First-principles data

low-density amorphous InGaZnO4 (4.75 g/cm³), nearest metal to an H on metal at an O vacancy holding two H (charge 0)
functional: r²SCAN
remark: such values missed their lab check; a learned potential made the glass
size of the quadrupole coupling C_Q of ⁶⁷Zn (mean over 5 sites where that is Zn): 19.6 MHz
size of the quadrupole coupling C_Q of ⁶⁷Zn (lowest of 5 sites where that is Zn): 8.5 MHz
size of the quadrupole coupling C_Q of ⁶⁷Zn (highest of 5 sites where that is Zn): 29.7 MHz
scatter (1σ) of the size of the quadrupole coupling C_Q of ⁶⁷Zn (over 5 sites where that is Zn): 8.4 MHz
size of the quadrupole coupling C_Q of ⁷¹Ga (mean over 6 sites where that is Ga): 23.4 MHz
size of the quadrupole coupling C_Q of ⁷¹Ga (lowest of 6 sites where that is Ga): 10.6 MHz